Q: What does r2SCAN+U+rVV10 shifted to the HSE06 gap give for C$_{10}$H$_{20}$MnO$_{12}$ (P$\bar{1}$)?
A: The long-wavelength index of refraction is 1.64, the electronic part of the relative permittivity (ε$_{el}$) is 2.70, the index of refraction n for 589 nm light is 1.67, the double refraction at long wavelengths is 0.221, the 589 nm birefringence is 0.245 and the Abbe number V$_d$ is 32.